Calculated properties

formula, symmetry, case, method, result
FeNi3Rh3, "I4mm, no. 107", using the FeCo3Ni3 cell parameters, DFT (LDA), average DOS within approximately ±0.2 eV of the Fermi level 1.534 states/eV per atom; spin polarisation of the electronic states near the Fermi level -0.94 %; max. atomic spin moment m_s 0.880 μB
Al4Co3Pt, "P4/mmm, no. 123", +0.75% uniaxial strain parallel to [110], DFT (r2SCAN), average DOS within approximately ±0.2 eV of the Fermi level 0.304 states/eV per atom; energy relative to the unstrained structure 0.586 meV/atom; uniaxial normal stress (compression negative) 2.087 GPa